Simulation summary

Compound; Symmetry; Case; Functional; Remark; Result
Hf0.5Zr0.5O2 in the polar orthorhombic Pca2_1 structure with Al replacing 6.25% and Ti replacing 3.12% of the cations, charge-balanced by vacancies on 1.56% of the O sites; -; stress-free, one SQS (Zr15Hf14Al2TiO63), homogeneous switching, polar layers become spacers and spacers become polar; r2SCAN+rVV10; -; "mean anion displacement relative to the cations 0.445 Å; effective charge of an anion over its travel -1.96 e"
2H-MoSe2; -; Sr_Mo center, under the most favourable growth conditions for the dopant, Δμ_Sr = -4.74 eV and Δμ_Mo = -2.27 eV relative to the elemental phases; r2SCAN+rVV10 with HSE06 band edges; "not converged with the cell's size; not checked against measurements"; "formation energy at the VBM for charge state -1 5.75 eV; midgap formation energy 5.06 eV"
CHF3 adsorbed on GaN(0001) with OH on 3/4 of the top Ga atoms and H2O on the remaining 1/4; -; not dissociated, surface concentration 0.95E14 cm-2; HSE06-D3//r2SCAN+rVV10; "not checked against measurements; the slab has an unscreened polarization field; the surface is metastable, as it has a lower form"; binding energy to the surface (negative if bound) -0.28 eV
amorphous InGaZnO4 with no surface termination; -; one impact of a neutral 15 eV Ar atom, target at 0 K, bombarded at normal incidence, line of incidence 0.86 Å from O (2.0 Å below the surface) and 1.02 Å from Zn (2.0 Å below), depth zero at the highest host atom, negative on the vacuum side; r2SCAN molecular dynamics; "the total energy wasn't well conserved; one trajectory, not a mean; a learned potential made the glass"; "E_kin,proj(t = 1.3 fs) 15.04 eV; E_kin,proj(t = 8.9 fs) 15.05 eV; E_kin,proj(t = 16.6 fs) 14.80 eV; E_kin,proj(t = 24.4 fs) 12.36 eV; E_kin,proj(t = 34.2 fs) 2.44 eV; E_kin,proj(t = 38.6 fs) 0.54 eV"
Cu; No. 225; solute Ge on the (111) surface, Ge dopant occupying a surface Cu lattice site at the step foot, one dopant per 7.6 Å step length, non-reconstructed (332) vicinal slab, 11.7 Å terraces, close-packed B-step with a triangular microfacet; PBEsol; -; "vertical position with respect to the bulk-terminated step edge (positive upward) -1.95 Å; in-plane offset Δx from the unrelaxed step edge in the step-down direction 0.90 Å; shortest Ge-Cu interatomic distance 2.46 Å"
Mn adatom on free-standing monolayer 2H-MoS2; -; -; HSE06; not checked against measurements; binding energy of the free neutral atom to the sheet (positive if bound) 0.43 eV
bare monoclinic ZrO2(001); -; "O atom (in ClMoO2; bonded to Mo, and to Zr of the surface; O-Mo 1.78 Å, O-surface Zr 2.14 Å) of reacted MoO2Cl2 (split into ClMoO2 (on O and Zr) and Cl (on Zr)), coverage 0.93 per nm²"; PBEsol ΔSCF on r2SCAN+rVV10 geometries; "its lab check passed, but had no case like this; the surface is metastable, as it has a lower form; other products may be lower"; "E_B(O 1s) (adsorbate-free surface E_vac = 0, calibrated to one experimental line) 536.80 eV; XPS chemical shift of O 1s from the substrate component 0.98 eV"
formation of [Hf(C2O4)2(OH)2(H2O)]²⁻ from [Hf(C2O4)(OH)4]²⁻ and C2H2O4 in aqueous solution with release of H2O; -; ligand, in any protonation state: oxalate; ωB97M-V/SMD//B3LYP-D4 with no outer waters; not checked against measurements, and ωB97M-V/SMD's mean absolute error on binding constants is 9.3 log units; "decadic logarithm of K_eq at 25 °C 18.8; standard reaction Gibbs energy at 25 °C -107.3 kJ/mol"